Simulation summary

reaction MoCp(CO)2(NO)* + O* → Mo(CO)2(NO)* + cyclo[CH(O)CHCHCHCH]* on Mo(321) precovered with 10.8 O per nm², 1.67 nm² of surface per periodic cell
functional: harmonic transition-state theory on rev-vdW-DF2
remark: this method missed its lab check on clean surfaces' barriers; the surface itself rearranges; the layer rearranges into a higher form than its reference, and a lower one may exist; only an estimate, as no saddle converged; may be too fast, as any rise to the separated fragments isn't counted
log10 of the forward rate constant in s⁻¹ at 200 °C, per site at unit coverages: -44.9
log10 of the forward rate constant in s⁻¹ at 300 °C, per site at unit coverages: -34.6
log10 of the forward rate constant in s⁻¹ at 400 °C, per site at unit coverages: -27.4

a-Ga-Zn-O (cation ratio Ga:Zn = 5:1), O atom (bonded to 2 Ga and 1 Zn; 3.11 Å from the defect) at interstitial H (charge -1; as H on metal; nearest metals Ga at 1.6 Å, Ga at 2.3 Å, Ga at 2.6 Å, Ga at 3.0 Å and Ga at 3.2 Å)
functional: r2SCAN
remark: not checked against measurements; a learned potential made the glass; usually not the lowest form at this charge; without the cell's charged background, about 0.2 eV higher per unit of positive charge; with the core hole its sign may differ
O 1s binding energy shift without final-state effects, relative to the O average in the defect-free film: -0.59 eV
ΔE_B(O 1s, initial state) with respect to the same site in the defect-free cell: -0.27 eV

wurtzite Al0.67Sc0.33N(0001) sandwiched between short-circuited Ru(0001) electrodes, 8 cation planes thick, ordered alloy with zigzag chains of the rarer cation, hcp Ru strained to fit the film, abrupt single-domain model, with 2/3 N added for each outermost cation at its top interface, polarized toward the top interface
functional: PBEsol on r2SCAN+rVV10 geometries
remark: not checked against measurements
Δ(E_CBM − E_F) at the top interface relative to the stoichiometric termination: 0.33 eV

bare GaN(10-10), band of the symmetric C-H stretch of CH3 bonded to N (2 modes per cell) at the reacting site after the step SiMe3(NMe2) → SiMe3* + NMe2*, 1.0 nm² cell
functional: r2SCAN+rVV10
remark: the product may have lower forms
lowest harmonic frequency in the band: 2915 1/cm
ν̃_harm of the band's highest-wavenumber component: 2924 1/cm
harmonic vibrational wavenumber for light polarised along the surface normal: 2924 1/cm
band position (harmonic, electric vector parallel to the surface): 2916 1/cm

amorphous In-Ga-Zn oxide (In:Ga:Zn = 10:1:1), O atom (bonded to 3 In and 1 Ga; 2.75 Å from the defect) at an O vacancy with one H 2.5 Å away (charge -1; as H on metal; the missing O was bonded to 3 In and 1 Ga; the metals nearest to the vacant site are Ga at 1.6 Å, In at 2.1 Å, In at 2.2 Å, In at 2.4 Å and In at 3.6 Å)
functional: LAK on r2SCAN geometries
remark: such values missed their lab check; a learned potential made the glass; the structure isn't a minimum in HSE06; metals trap two of the electrons, and in HSE06 such forms are almost never as stable as charge +1
¹⁷O NMR quadrupolar coupling parameter C_Q: 2.57 MHz

β-Si3N4, Ge_Si–Ge_Si complex, charge -1, spin 1/2, about C1 symmetry, nucleus: Si with 4 N at 1.65 to 1.74 Å, 3.02 Å from the atom with the most spin
functional: HSE06
remark: this charge is never the stable one
N↑ − N↓ in the atom's Voronoi cell: 0.029 electrons
s-orbital spin population in the atom's PAW sphere: 0.004 electrons
atomic p spin population ρ_p (PAW sphere): 0.010 electrons
d-projected spin magnetization within the atom's PAW sphere: 0.008 electrons

Si2H6(ads) → SiH3SiH2(ads) + H(ads) on Rh(111) at a F precoverage of 11.9 nm⁻², 1.01 nm² of surface per periodic cell
functional: r2SCAN+rVV10//rev-vdW-DF2
remark: the same calculation in rev-vdW-DF2 missed its lab check on clean surfaces' barriers; the saddle has no imaginary mode on a rigid slab; the slab's lower magnetic state isn't used; a reactant or product has no intact minimum
apparent activation energy relative to the gas-phase reactant: -1.21 eV

SiGe (F-43m) at 6.25% O occupancy of the Ge site (1.5×10²¹ O atoms per cm³), ordered alloy, periodic array of neutral dopants, at the undoped r2SCAN lattice, site symmetry mm2
functional: r2SCAN
remark: not checked against measurements; the host is distorted throughout the cell
doping-induced linear strain coefficient β (ε = βN): -5.48 Å3
theoretical band gap change due to dopant-induced lattice strain alone: -0.037 eV